When Ba<sub>5</sub>Sc<sub>6</sub>O<sub>14</sub>(001) surface [Cmc2<sub>1</sub>] is calculated with r²SCAN (remark: may be polar), the surface energy is 0.9 J/m2.
We ran r2SCAN+rVV10 on the point defect V<sub>Se</sub><sup>×</sup> in Mg<sub>3</sub>Hg<sub>2</sub>Se<sub>5</sub> [I-4m2] and found that its change of the net moment by a vacancy is 0.00 μB.
When the point defect V<sub>O</sub><sup>×</sup> in Ba<sub>3</sub>Sn<sub>2</sub>O<sub>7</sub> [I4/mmm] (O-rich growth conditions) is calculated with r²SCAN, the defect formation energy is 4.5 eV.
When a neutral Cr vacancy in CuCr2O4 [I41/amd] is calculated with r²SCAN, the change of the net moment by a vacancy is 4 μB.